Compound, System, Functional, Remark, +1/0 CTL referenced to the VBM of amorphous In2O3 [eV], 0/-2 CTL referenced to the VBM of amorphous In2O3 [eV]
near-interfacial O_i defect in an a-HfO2/a-In2O3 stack, "2.4 Å into the amorphous HfO2 from interface 1, bonded to 1 Hf + 2 O at charge +2, bonded to 2 Hf + 2 In at charge -2", TASK, one site in one model; the glass itself may hold the carrier; the defect moves or rebonds away from this site; the same calculation in HSE06 missed its lab check, 0.04, 0.67